Calculations on Re solute diffusion in the bcc W lattice with r2SCAN (remark: this method missed its lab check) yield an energy of the substitutional Re above the most stable state of Re there of 0.00 eV and an energy of the pair of substitutional Re and a vacancy on W sites above the most stable state of Re there of 3.34 eV.